Compound  System  Theory  Remark  Electronic energy of the septet relative to the quintet [eV]
gaseous MnCp(OH)⁻  quintet, anion of: (cyclopentadienyl)(hydroxo)manganese  PBE0-D3(BJ)//ωB97X-D3(BJ)  -  0.22
gaseous MnS⁺  quintet, cation of: manganese monosulfide  r2SCAN-D4//ωB97X-D3(BJ)  -  0.38
gaseous Mo(allyl)⁻  quintet, anion of: (allyl)molybdenum  B2GP-PLYP-D3(BJ)//ωB97X-D3(BJ)  a ground state's spin is unsure  0.40
gaseous MnI2⁺  quintet, cation of: manganese diiodide  PBE0-D3(BJ)//ωB97X-D3(BJ)  -  0.18